DFT results

rhombohedral GeSb₃ (R-3m, No. 166) was studied in r²SCAN+SOC (remark: doubtful), where its enthalpy of mixing ΔH_mix with respect to pure R-3m antimony and R-3m germanium equals 15.76 meV atom⁻¹.